DFT results

Formula; System; Functional; Remark; ω_max of H (harmonic) [cm^-1]; Bader charge of H [e]
substitutional hydrogen on an oxygen site, H_O, in amorphous indium gallium tin oxide (In:Ga:Sn = 1:1:1); charge -1, with H bonded to Sn at 1.91 Å, In at 1.97 Å, and 2.65 Å from the nearest O; r2SCAN meta-GGA; "a learned potential made the glass; this method's wavenumbers just missed their lab check"; 1364; -0.45